P in place of one Mo atom 3.0 Å below the Mo(100) surface by RPBE on rescaled rev-vdW-DF2 geometries (remark: the same calculation in rev-vdW-DF2 missed its lab check on pure metals) → substitutional incorporation energy (P source: gaseous PH3 minus 3/2 H2, Mo sink: crystalline Mo) 0.14 eV, energy change on moving the impurity to this site from an equivalent site 4.6 Å below the surface -0.52 eV
vtms adsorbed on Al-terminated θ-CuAl2(001), vtms: vinyltrimethylsilane, SiC5H12 by optB88-vdW//rev-vdW-DF2 (remark: the same calculation in rev-vdW-DF2 missed its lab check) → adsorption energy, with more negative values meaning stronger binding -1.58 eV, formation energy (gas-phase references: CH4, SiH4, H2) 1.50 eV